The (001) surface of Ti3P-type Nb3Si (P42/n) (ending in Nb over Nb and NbSi) was studied in DFT (r2SCAN), where its outer atoms move out from slab middle (Nb) equals -0.09 Å. Within hybrid DFT (HSE06), AuLi3S2 (011) (Ibam) (a half-occupied layer of Li termination above S, from the bulk band edges) is found to have an ionization energy of 5.54 eV. Within hybrid DFT (HSE06), Sr on Hf's site next to Y on Hf's site in HfO2 (Pca21) (remark: the host may rearrange around Sr_Hf–Y_Hf(+1)) is found to have a net spin moment (charge +1) of 2 μB. SnAgLi2 (111) (F-43m) (Li termination above Sn) was studied in DFT (r2SCAN), where its work function equals 3.04 eV.